DFT results

r2SCAN gives Ni27GaSi26 (Pm-3m) a shear modulus of 27 GPa and a Young's modulus of 78 GPa.
r2SCAN gives FeRh6Al3 (P21/m) a shear modulus of 90 GPa and a Young's modulus of 237 GPa.
r2SCAN predicts that orthorhombic Y4GaTe3 (Cmmm, No. 65) has a shear modulus of 36 GPa and a Young's modulus of 90 GPa.
r2SCAN gives Rh3Bi2S2 (C2/m) a shear modulus of 28 GPa and a Young's modulus of 75 GPa.
r2SCAN predicts that orthorhombic Sc12Cu5Sn (Immm, No. 71) has a shear modulus of 39 GPa and a Young's modulus of 99 GPa.
r2SCAN gives orthorhombic La3Rh4Ge4 (Immm, No. 71) a shear modulus of 44 GPa and a Young's modulus of 117 GPa.
r2SCAN predicts that Bi2In3O8 (C2/m) has a shear modulus of 33 GPa and a Young's modulus of 90 GPa.
r2SCAN predicts that tetragonal KMgP (P4/nmm, No. 129) has a shear modulus of 22 GPa and a Young's modulus of 54 GPa.
r2SCAN gives Ba4Nb2WO12 (R3m) a shear modulus of 62 GPa and a Young's modulus of 158 GPa.
r2SCAN gives tetragonal TiSn2O6 (P-42_1m, No. 113) a shear modulus of 103 GPa and a Young's modulus of 266 GPa.
r2SCAN+rVV10 predicts that tetragonal CuSn2Sb3 (I-4m2, No. 119) has a shear modulus of 20 GPa and a Young's modulus of 53 GPa.
r2SCAN predicts that cubic Ta2VIr (Fm-3m, No. 225) has a shear modulus of 100 GPa and a Young's modulus of 265 GPa.
r2SCAN gives trigonal LiY3Ga2 (P-3m1, No. 164) a shear modulus of 35 GPa and a Young's modulus of 88 GPa.
r2SCAN+rVV10 gives ZnC4H2O4·2H2O (P21/c) a shear modulus of 23 GPa and a Young's modulus of 59 GPa.
r2SCAN predicts that AgHg2GaTe4 (I-42m) has a shear modulus of 16 GPa and a Young's modulus of 42 GPa.
r2SCAN gives Zr2B (R-3m) a shear modulus of 65 GPa and a Young's modulus of 166 GPa.
r2SCAN gives monoclinic NaHf5N6 (C2/m, No. 12) a shear modulus of 179 GPa and a Young's modulus of 432 GPa.
r2SCAN gives TlBaAg2Te4 (I4mm) a shear modulus of 15 GPa and a Young's modulus of 39 GPa.
r2SCAN predicts that orthorhombic InGaN2 (Pmc2_1, No. 26) has a shear modulus of 78 GPa and a Young's modulus of 202 GPa.
r2SCAN predicts that cubic Cu7Ge (Fm-3m, No. 225) has a shear modulus of 49 GPa and a Young's modulus of 133 GPa.
r2SCAN+rVV10 predicts that monoclinic ZnInSiAs3 (Cm, No. 8) has a shear modulus of 39 GPa and a Young's modulus of 99 GPa.
r2SCAN+rVV10 predicts that cubic Al8SbAs7 (F-43m, No. 216) has a shear modulus of 43 GPa and a Young's modulus of 107 GPa.
LDA gives monoclinic TlNiS (P2_1/c, No. 14) a shear modulus of 19 GPa and a Young's modulus of 49 GPa.
r2SCAN+U gives orthorhombic Pb5ZrTi4O15 (PZT 20/80) (Cmm2, No. 35) a shear modulus of 47 GPa and a Young's modulus of 119 GPa.
r2SCAN gives monoclinic La5Pd5Cu2 (C2/m, No. 12) a shear modulus of 16 GPa and a Young's modulus of 44 GPa.
r2SCAN gives trigonal MgNb2Ru3 (P-3m1, No. 164) a shear modulus of 111 GPa and a Young's modulus of 286 GPa.
r2SCAN gives Li2NiGa (F-43m) a shear modulus of 40 GPa and a Young's modulus of 101 GPa.
r2SCAN+rVV10 gives rhombohedral NaYbS2 (R-3m, No. 166) a shear modulus of 33 GPa and a Young's modulus of 82 GPa.
r2SCAN gives orthorhombic Ba4Cu2Sc2O9 (Fmmm, No. 69) a shear modulus of 48 GPa and a Young's modulus of 124 GPa.
r2SCAN+U predicts that trigonal NiSnTeO6 (P-31c, No. 163) has a shear modulus of 106 GPa and a Young's modulus of 269 GPa.
r2SCAN predicts that rhombohedral Sr4CdO5 (R-3m, No. 166) has a shear modulus of 50 GPa and a Young's modulus of 129 GPa.
r2SCAN+rVV10 gives Ba4Ta2O9 (P63/m) a shear modulus of 35 GPa and a Young's modulus of 92 GPa.